Calculated properties

DFT-PBE gives the (100) surface of Zr2Ti2NbN5 [C2/m] (18.2 Å film) a specific surface energy of 2.47 J/m^2.